DFT results

Compound & Space group & System & Method & Remark & Formation energy E$_{f}$ [eV] \\
\hline
ScNbGe & I4/mmm & neutral Sc vacancy, 30-atom cell, from the pure elements & DFT (PBEsol) & - & 3.5 \\
TaNb2MoS8 & Cm & neutral Ta-on-Nb antisite (site 2 of 2), 24-atom cell, from the pure elements & r2SCAN+D3(BJ) & - & 0.0 \\
Mg$_{3}$Au$_{2}$Zn$_{2}$ & Cmmm, no. 65 & neutral H$_{i}$ center, pure-element reservoirs, 28-atom supercell & AM05 & doubtful: it includes the strain energy of another functional's geometry & 0.5 \\
MgCd$_{2}$S$_{2}$Te & P3m1, no. 156 & neutral O$_{i}$ center, pure-element reservoirs, 24-atom supercell & HSE06 hybrid DFT & doubtful: it includes the strain energy of another functional's geometry & -0.5 \\
Lu$_{2}$AlNbO$_{7}$ & Cm, no. 8 & neutral Nb$_{i}$ center, pure-element reservoirs, 33-atom supercell & vdW-DF2 & doubtful: it includes the strain energy of another functional's geometry & 4.6 \\
Ni$_{2}$AuCu & I$\bar{4}$m2, no. 119 & neutral Au$_{Ni}$ center (site 1 of 2), pure-element reservoirs, 32-atom supercell & r2SCAN meta-GGA & - & 0.2 \\
CaYSc$_{2}$Se$_{4}$ & P2/m, no. 10 & neutral Y$_{Ca}$ center, pure-element reservoirs, 32-atom supercell & PET-MAD-S 1.6 (machine-learned potential) & - & 0.3 \\
Sr2Ni4GeSi & P-3m1 & neutral Ni vacancy (next to 3 Ni and 3 Si), 32-atom cell, from the pure elements & HSE06 hybrid DFT & doubtful: it includes the strain energy of another functional's geometry & 1.1 \\
Ag$_{15}$In$_{4}$Sn & P4/mmm, no. 123 & neutral V$_{In}$ center (site 2 of 2), pure-element reservoirs, 40-atom supercell & DFT-LDA & doubtful: it includes the strain energy of another functional's geometry & 1.7 \\
Na$_{2}$CS$_{3}$ & C2/c, no. 15 & neutral V$_{C}$ center, pure-element reservoirs, 36-atom supercell & optPBE-vdW & doubtful: it includes the strain energy of another functional's geometry & 0.0 \\
Zr$_{2}$ZnSi & Amm2, no. 38 & neutral V$_{Si}$ center, pure-element reservoirs, 28-atom supercell & DFT (PBEsol) & - & 3.8 \\
Mg$_{4}$IrPdIn$_{2}$ & P$\bar{6}$m2, no. 187 & neutral V$_{Mg}$ center (next to 3 In, 1 Ir, 4 Mg and 3 Pd), pure-element reservoirs, 32-atom supercell & HSE06 hybrid DFT & doubtful: it includes the strain energy of another functional's geometry & 0.8 \\
Mg5Ni & P-62m & neutral Mg vacancy (next to 9 Mg and 3 Ni), 36-atom cell, Ni-rich & DFT-LDA & doubtful: it includes the strain energy of another functional's geometry & 1.1 \\
SrAgCrSe$_{3}$ & P2$_{1}$/m, no. 11 & neutral V$_{Cr}$ center, pure-element reservoirs, 24-atom supercell & r2SCAN+rVV10 & - & 3.2 \\
ScHfMo$_{4}$ & F$\bar{4}$3m, no. 216 & neutral V$_{Sc}$ center, pure-element reservoirs, 24-atom supercell & HSE06 hybrid DFT & doubtful: it includes the strain energy of another functional's geometry & 5.9 \\
Mg$_{3}$Ga$_{2}$SnO$_{8}$ & Cm, no. 8 & neutral V$_{Ga}$ center (site 2 of 2), pure-element reservoirs, 28-atom supercell & optB88-vdW & doubtful: it includes the strain energy of another functional's geometry & 9.0 \\